{"formula": "cubic antiperovskite Ba3BiN", "xc": "r²SCAN+rVV10", "volume [Å³ per atom]": 33.5}